First-principles data

PBEsol gives GaIn3S4 [I-42m, #121] a V/N of 23.2 A^3/atom.